DFT results

DFT (r2SCAN) run on CaV3Sb4 in #69 finished: average DOS within approximately ±0.4 eV of the Fermi level = 0.749 states/eV per atom
DFT (r2SCAN) run on W2Mo4AlGa in #47 finished: vt (polycrystal) = 3.422 km s⁻¹, ΘD (elastic) = 458.0 K